Bi2Sb2P3Cl3 (Cm) was studied in PET-OMAD-S (machine-learned potential) (remark: without LO-TO splitting), where its ω_max(Γ) equals 427 cm-1.
Lu3NTe3 (P-62m) was studied in r²SCAN (remark: doubtful: it includes the strain energy of another functional's geometry), where its formation enthalpy equals -1.53 eV/atom.
BaInNH2 (P-6m2) was studied in rev-vdW-DF2, where its theoretical density equals 4.045 g cm⁻³, its nearest-neighbor distance averaged over all atoms equals 2.347 Å, its a equals 3.692 Å, its cell length c equals 9.324 Å and its average nearest-neighbor distance at the 6-coordinate Ba site equals 2.490 Å.
TaVMoO8 (Cm) (-2% strain applied along the [001] axis) was studied in r²SCAN, where its computed smallest direct gap equals 1.929 eV.
MgCoO2 (Pmmm) (-1% biaxial strain parallel to (100)) was studied in LDA (remark: doubtful), where its density of electronic states g(E) within roughly 0.4 eV on either side of the Fermi level equals 0.780 states/eV per atom.
When Mo (Im-3m) is measured, the C44 is 108 GPa (single crystal). Within AM05, Mo is found to have a second-order elastic constant C44 of 110.4 GPa.
Sn2CO6 (C222) was studied in MACE-MPA-0+D3(BJ) (machine-learned potential) (remark: doubtful: it relaxed to a cell whose proportions differ from the given one's by over 8%), where its formation enthalpy equals -1.25 eV/atom.
Within PBE, CuGaSn2O6 (R3) is found to have an a of 5.391 Å, a cell length c of 14.14 Å, a theoretical density of 6.532 g cm⁻³ and a nearest-neighbor distance averaged over all atoms of 2.030 Å.